Calculated properties

| Compound | Symmetry | Case | Theory | Remark | Theoretical band gap [eV] |
|---|---|---|---|---|---|
| InGa2AlO6 | R-3 | - | HSE06 | - | 4.44 |
| MnFe3 (0001) | P63/mmc | 3.9 Å thick | TM | - | 0.00 |
| MgZn2S2Te (010) | Imm2 | 10.2 Å thick | HSE12 | - | 2.43 |
| ordered GeSe0.75Te0.25 | P21/m | 2D sheet, 2 ML | r2SCAN | - | 1.21 |
| ordered Ba0.5Sr1.5Zn (110) | P4mm | 11.1 Å thick | HSE06 | - | 0.00 |
| Pt2NiSi4 | R-3m | (10-11) surface, 9.7 Å film | PBEsol | - | 0.00 |
| MgCrF6 (11-20) | P312 | 4.8 Å thick | PBEsol | doubtful: the gap is so narrow that the bands may be crossed or inverted | 0.07 |
| In2Sn7 (10-11) | P-31m | 8.5 Å thick | vdW-DF-cx | - | 0.00 |